Computed values

[r2SCAN] CaYCuSi3 (Fmmm): Vzz(Cu) = 3.18 ×10²¹ V/m², asymmetry parameter of the electric field gradient at Cu = 0.13, absolute value of the nuclear quadrupole coupling constant of copper = 16.9 MHz, highest nuclear quadrupole resonance frequency of copper = 8.49 MHz
[r2SCAN] LaYRu4P4 (P4/mmm): Vzz(La) = -4.67 ×10²¹ V/m², asymmetry parameter of the electric field gradient at La = 0.00, absolute value of the nuclear quadrupole coupling constant of lanthanum = 23.3 MHz, highest nuclear quadrupole resonance frequency of lanthanum = 4.99 MHz, Vzz(Y) = -4.12 ×10²¹ V/m², asymmetry parameter of the electric field gradient at Y = 0.00
[r2SCAN] FrEuO2 (P6_3/mmc): Vzz(Fr) = -51.5 ×10²¹ V/m², asymmetry parameter of the electric field gradient at Fr = 0.00, Vzz(O) = 1.30 ×10²¹ V/m², asymmetry parameter of the electric field gradient at O = 0.00, absolute value of the nuclear quadrupole coupling constant of oxygen = 0.806 MHz, highest nuclear quadrupole resonance frequency of oxygen = 0.242 MHz
[r2SCAN+U+rVV10] C12H24Ca2N6NiO24 (P-1): Vzz(Ca) = 1.71 ×10²¹ V/m², asymmetry parameter of the electric field gradient at Ca = 0.63, absolute value of the nuclear quadrupole coupling constant of calcium = 1.68 MHz, highest nuclear quadrupole resonance frequency of calcium = 0.346 MHz, Vzz(Ni) = -3.50 ×10²¹ V/m², asymmetry parameter of the electric field gradient at Ni = 0.25
[r2SCAN] Ba2Sr6PdPt (Fm-3m): Vzz(Pt) = 0.00 ×10²¹ V/m²
[r2SCAN] CaRhGa4 (Cmcm): Vzz(Ca) = 1.91 ×10²¹ V/m², asymmetry parameter of the electric field gradient at Ca = 0.09, absolute value of the nuclear quadrupole coupling constant of calcium = 1.89 MHz, highest nuclear quadrupole resonance frequency of calcium = 0.404 MHz, Vzz(Rh) = 3.93 ×10²¹ V/m², asymmetry parameter of the electric field gradient at Rh = 0.79
[r2SCAN+U] Sr2Pb2HoCu3O8 (P4/mmm): Vzz(Sr) = -1.04 ×10²¹ V/m², asymmetry parameter of the electric field gradient at Sr = 0.00, absolute value of the nuclear quadrupole coupling constant of strontium = 7.65 MHz, highest nuclear quadrupole resonance frequency of strontium = 1.27 MHz, Vzz(Pb) = -62.4 ×10²¹ V/m², asymmetry parameter of the electric field gradient at Pb = 0.00
[r2SCAN] Y2AuAl6Ge4 (R-3m): Vzz(Y) = -0.12 ×10²¹ V/m², asymmetry parameter of the electric field gradient at Y = 0.00
[r2SCAN] Ba6Zn5In (Cmmm): Vzz(In) = -2.90 ×10²¹ V/m², asymmetry parameter of the electric field gradient at In = 0.40, absolute value of the nuclear quadrupole coupling constant of indium = 54.1 MHz, highest nuclear quadrupole resonance frequency of indium = 8.90 MHz
[r2SCAN] Ca7ZrN6 (Ibam): Vzz(Zr) = 9.96 ×10²¹ V/m², asymmetry parameter of the electric field gradient at Zr = 0.08, absolute value of the nuclear quadrupole coupling constant of zirconium = 42.4 MHz, highest nuclear quadrupole resonance frequency of zirconium = 12.7 MHz
[r2SCAN] Zr2CSb (P63/mmc): Vzz(Sb) = -20.9 ×10²¹ V/m², asymmetry parameter of the electric field gradient at Sb = 0.00, absolute value of the nuclear quadrupole coupling constant of antimony = 274 MHz, highest nuclear quadrupole resonance frequency of antimony = 82.3 MHz
[r2SCAN] Ag5ZnGa6 (C2/m): Vzz(Zn) = -3.10 ×10²¹ V/m², asymmetry parameter of the electric field gradient at Zn = 0.39, absolute value of the nuclear quadrupole coupling constant of zinc = 9.13 MHz, highest nuclear quadrupole resonance frequency of zinc = 2.66 MHz
[r2SCAN] MgIn2 (Cmcm): Vzz(Mg) = -0.27 ×10²¹ V/m², asymmetry parameter of the electric field gradient at Mg = 0.85, absolute value of the nuclear quadrupole coupling constant of magnesium = 1.30 MHz, highest nuclear quadrupole resonance frequency of magnesium = 0.352 MHz
[r2SCAN] hexagonal MnPtGa: Vzz(Mn) = -0.95 ×10²¹ V/m², asymmetry parameter of the electric field gradient at Mn = 0.00, absolute value of the nuclear quadrupole coupling constant of manganese = 7.57 MHz, highest nuclear quadrupole resonance frequency of manganese = 2.27 MHz, Vzz(Ga) = 9.97 ×10²¹ V/m², asymmetry parameter of the electric field gradient at Ga = 0.00
[r2SCAN] Ti3Fe2Co (P-3m1): Vzz(Co) = -0.12 ×10²¹ V/m², asymmetry parameter of the electric field gradient at Co = 0.00, absolute value of the nuclear quadrupole coupling constant of cobalt = 1.19 MHz, highest nuclear quadrupole resonance frequency of cobalt = 0.255 MHz
[r2SCAN] CaIrVO6 (C2/c): Vzz(Ca) = -2.42 ×10²¹ V/m², asymmetry parameter of the electric field gradient at Ca = 0.09, absolute value of the nuclear quadrupole coupling constant of calcium = 2.39 MHz, highest nuclear quadrupole resonance frequency of calcium = 0.512 MHz, Vzz(V) = 3.91 ×10²¹ V/m², asymmetry parameter of the electric field gradient at V = 0.72
[r2SCAN+rVV10] Sr2Pd3Bi2 (C2/m): Vzz(Sr) = 3.71 ×10²¹ V/m², asymmetry parameter of the electric field gradient at Sr = 0.37, absolute value of the nuclear quadrupole coupling constant of strontium = 27.4 MHz, highest nuclear quadrupole resonance frequency of strontium = 4.51 MHz, Vzz(Bi) = -43.5 ×10²¹ V/m², asymmetry parameter of the electric field gradient at Bi = 0.61
[r2SCAN+rVV10] Ag2InSe3 (Cc): Vzz(In) = -3.61 ×10²¹ V/m², asymmetry parameter of the electric field gradient at In = 0.92, absolute value of the nuclear quadrupole coupling constant of indium = 67.4 MHz, highest nuclear quadrupole resonance frequency of indium = 10.4 MHz
[r2SCAN] ZrMnAs (Pnma): Vzz(Zr) = -1.97 ×10²¹ V/m², asymmetry parameter of the electric field gradient at Zr = 0.14, absolute value of the nuclear quadrupole coupling constant of zirconium = 8.39 MHz, highest nuclear quadrupole resonance frequency of zirconium = 2.51 MHz, Vzz(Mn) = 1.88 ×10²¹ V/m², asymmetry parameter of the electric field gradient at Mn = 0.52
[r2SCAN] PuMg2H7 (P4_12_12): Vzz(Mg) = 0.32 ×10²¹ V/m², asymmetry parameter of the electric field gradient at Mg = 0.91, absolute value of the nuclear quadrupole coupling constant of magnesium = 1.56 MHz, highest nuclear quadrupole resonance frequency of magnesium = 0.417 MHz
[r2SCAN+U] Sr2FePdO6 (R-3): Vzz(Sr) = 2.66 ×10²¹ V/m², asymmetry parameter of the electric field gradient at Sr = 0.00, absolute value of the nuclear quadrupole coupling constant of strontium = 19.6 MHz, highest nuclear quadrupole resonance frequency of strontium = 3.26 MHz, Vzz(Fe) = 0.41 ×10²¹ V/m², asymmetry parameter of the electric field gradient at Fe = 0.00
[r2SCAN] Y8CP3Se3 (R-3m): Vzz(C) = 0.13 ×10²¹ V/m², asymmetry parameter of the electric field gradient at C = 0.00, Vzz(P) = 0.67 ×10²¹ V/m², asymmetry parameter of the electric field gradient at P = 0.65, Vzz(Se) = 1.03 ×10²¹ V/m², asymmetry parameter of the electric field gradient at Se = 0.43
[r2SCAN+U+rVV10] CrICl2 (C2/m): Vzz(Cr) = -0.35 ×10²¹ V/m², asymmetry parameter of the electric field gradient at Cr = 0.70, absolute value of the nuclear quadrupole coupling constant of chromium = 1.28 MHz, highest nuclear quadrupole resonance frequency of chromium = 0.693 MHz, Vzz(I) = -48.0 ×10²¹ V/m², asymmetry parameter of the electric field gradient at I = 0.19
[r2SCAN] Sc4CO2N (I4/mmm): Vzz(N) = 0.75 ×10²¹ V/m², asymmetry parameter of the electric field gradient at N = 0.00, absolute value of the nuclear quadrupole coupling constant of nitrogen = 0.371 MHz, highest nuclear quadrupole resonance frequency of nitrogen = 0.278 MHz
[r2SCAN] Ti4Ta2Al3C3 (C2/c): Vzz(Ta) = 11.5 ×10²¹ V/m², asymmetry parameter of the electric field gradient at Ta = 0.13, absolute value of the nuclear quadrupole coupling constant of tantalum = 884 MHz, highest nuclear quadrupole resonance frequency of tantalum = 189 MHz
[r2SCAN] SrAgAu2In (I-4m2): Vzz(Sr) = 4.35 ×10²¹ V/m², asymmetry parameter of the electric field gradient at Sr = 0.00, absolute value of the nuclear quadrupole coupling constant of strontium = 32.1 MHz, highest nuclear quadrupole resonance frequency of strontium = 5.35 MHz, Vzz(Ag) = 0.72 ×10²¹ V/m², asymmetry parameter of the electric field gradient at Ag = 0.00
[r2SCAN] Ti2Pd5 (C2/c): Vzz(Ti) = 0.71 ×10²¹ V/m², asymmetry parameter of the electric field gradient at Ti = 0.90, absolute value of the nuclear quadrupole coupling constant of titanium = 4.23 MHz, highest nuclear quadrupole resonance frequency of titanium = 0.828 MHz
[r2SCAN+rVV10] Sr2Sn(Se4)(OH)6·6H2O (P-1): Vzz(Sr) = 3.12 ×10²¹ V/m², asymmetry parameter of the electric field gradient at Sr = 0.79, absolute value of the nuclear quadrupole coupling constant of strontium = 23.0 MHz, highest nuclear quadrupole resonance frequency of strontium = 3.64 MHz, Vzz(Sn) = -3.19 ×10²¹ V/m², asymmetry parameter of the electric field gradient at Sn = 0.75
[r2SCAN] Cr2NiB2 (P4/mbm): Vzz(Cr) = 1.16 ×10²¹ V/m², asymmetry parameter of the electric field gradient at Cr = 0.70, absolute value of the nuclear quadrupole coupling constant of chromium = 4.21 MHz, highest nuclear quadrupole resonance frequency of chromium = 2.27 MHz, Vzz(Ni) = -2.17 ×10²¹ V/m², asymmetry parameter of the electric field gradient at Ni = 0.00
[r2SCAN+rVV10] La2AuInSe5 (Cmc2_1): Vzz(In) = -6.06 ×10²¹ V/m², asymmetry parameter of the electric field gradient at In = 0.62, absolute value of the nuclear quadrupole coupling constant of indium = 113 MHz, highest nuclear quadrupole resonance frequency of indium = 18.3 MHz
[r2SCAN+rVV10] W2MoTe2Se4 (P-6m2): Vzz(Te) = -19.5 ×10²¹ V/m², asymmetry parameter of the electric field gradient at Te = 0.00
[r2SCAN+rVV10] K2Li2UTe4 (C2/m): Vzz(K) = -0.39 ×10²¹ V/m², asymmetry parameter of the electric field gradient at K = 0.28, absolute value of the nuclear quadrupole coupling constant of potassium = 0.572 MHz, highest nuclear quadrupole resonance frequency of potassium = 0.290 MHz, Vzz(Li) = -0.023 ×10²¹ V/m², asymmetry parameter of the electric field gradient at Li = 0.41